Calculations on Au2PTe3I2 [Pm] with PBEsol yield an energy of formation of -0.11 eV/atom.
Calculations on a (10-10) slab of ZnMg2O3 [P-3m1] (5.2 Å thin film) with PBEsol yield a mean distance to the nearest neighbour of 1.960 Å, a distance between the film's outermost nuclei of 4.426 Å and a shortest distance between two atoms of 1.895 Å.
With PET-MAD-S 1.6 (machine-learned potential), we obtain for PbSi5C6 [Cm] a volume of 11.5 Å³/atom.
Calculations on a (11-20) slab of ordered HgSe0.5Te0.5 [P3m1] (4.6 Å thin film) with WC yield an ionization energy of 5.35 eV.